First-principles data

According to r2SCAN, Cl_Se (site 2 of 6) in a sheet of ScBi2SbSe6 (1/24 substitution) (remark: doubtful) has a vacuum work function of 4.57 eV. At the HSE06 level, the (100) surface plane of barium lanthanum oxide (Ba4LaO5) [I4, No. 79] (17.1 Å thick film) shows a vacuum work function of 2.40 eV. At the PBEsol level, a (11-20)-oriented film of ordered Hf0.75Ti0.25P (thickness of about 7 Å, with substitution of the outermost P by As) shows a vacuum work function of 4.20 eV. According to HSE06, the (001) surface plane of scandium zirconium nitride (Sc2ZrN3) [Immm, No. 71] (19.1 Å thick film) has a vacuum work function of 2.00 eV. At the PBEsol level, a (110)-oriented film of ordered In0.5Ga0.5Bi (film thickness ~13 Å, plane indexed on the ordered lattice) shows a vacuum work function of 4.06 eV. According to SOGGA, the (001) surface plane of Fe-Co compound FeCo2 [C2/m, No. 12] (4.0 Å thick film) has a vacuum work function of 4.84 eV. At the r2SCAN level, the (0001) surface plane of Co-Pt-Ni compound Co3PtNi3 [P6_3/m, No. 176] (10.2 Å thick film) shows a vacuum work function of 4.98 eV. At the r2SCAN level, the (100) surface plane of Rh-Co-Pt compound RhCo2Pt [I-4m2, No. 119] (7.4 Å thick film) shows a vacuum work function of 4.69 eV. At the PBEsol level, the (110) surface plane of Nb-Ru-Al compound Nb2Ru3Al [P4/mmm, No. 123] (8.7 Å thick film) shows a vacuum work function of 4.52 eV. According to r2SCAN+SOC, the La6PS5 (010) surface [C2/m, No. 12] (12.4 Å thick film) has a vacuum work function of 2.05 eV. According to PBEsol, the (010) surface plane of Pd-Ag-Sn compound PdAg4Sn [C2/m, No. 12] (8.5 Å thick film) has a vacuum work function of 4.58 eV. At the HISS level, the (100) surface of EuAu2Ge2 [I4/mmm] (4.4 Å film) shows a vacuum work function of 4.30 eV. According to HISS, the (10-10) surface of LaRuIn [P-62m] (12.9 Å film) has a vacuum work function of 2.64 eV. At the PBEsol level, the (001) surface plane of chromium zirconium sulfide (Cr2ZrS4) [C2/m, No. 12] (5.4 Å thick film) shows a vacuum work function of 4.81 eV. According to rSCAN, Al_Ge (4-fold site) in a sheet of Ge2Te3 (25% Al-doped) has a vacuum work function of 5.15 eV. According to r2SCAN, the (110) surface of Nb2WMo [P4/mmm] (9.0 Å film) has a vacuum work function of 4.57 eV. According to PBEsol, the (001) surface of IrNi [I41/amd] (11.2 Å film) has a vacuum work function of 5.45 eV. At the PBEsol level, the (110) surface plane of Nb-Ru-Al compound NbRu2Al [P4/mmm, No. 123] (4.4 Å thick film) shows a vacuum work function of 4.66 eV. At the HSE06 level, the (110) surface plane of Hf-Nb-Ag compound Hf2NbAg [P4/mmm, No. 123] (7.1 Å thick film) shows a vacuum work function of 4.20 eV. According to optPBE-vdW, the (001) surface plane of indium tin selenide (InSnSe3) [P-1, No. 2] (21.6 Å thick film) has a vacuum work function of 5.33 eV. According to HSE12s+SOC, the (010) surface plane of Ca-Pd-Cu compound Ca3PdCu [P2_1/m, No. 11] (4.2 Å thick film) has a vacuum work function of 2.70 eV. According to r2SCAN+SOC, the (100) surface plane of calcium zinc platinum germanide (CaZnPtGe2) [I-4m2, No. 119] (8.3 Å thick film) has a vacuum work function of 3.99 eV. At the PBEsol level, the (100) surface plane of Hf-Nb-Au compound HfNbAu [P4/nmm, No. 129] (3.4 Å thick film) shows a vacuum work function of 3.80 eV. According to PBEsol, the (001) surface plane of scandium niobium oxide (ScNb2O6) [P2_1/c, No. 14] (8.5 Å thick film) has a vacuum work function of 4.43 eV.